Simulation summary

C (carbon) (Fd3̄m), under (110)[11̄0] shear, all other stress components relaxed; r2SCAN; strain normal to the shear plane at 21% shear strain: -0.3 %; strain normal to the shear plane at 24.5% shear strain: -0.3 %; strain normal to the shear plane at 28% shear strain: -0.5 %; strain normal to the shear plane at 31.5% shear strain: -0.7 %; strain normal to the shear plane at 35% shear strain: -0.9 %; strain normal to the shear plane at 38.5% shear strain: -1.1 %